hcp-Ru STGB (10-12)[1-210] with Cl solute (one solute atom per 0.69 nm²) was studied in r2SCAN (remark: not checked against measurements), where its free-surface segregation energy from a substitutional site in bulk Ru (negative if bound) (solute at its most stable site on either fracture surface) equals -6.54 eV.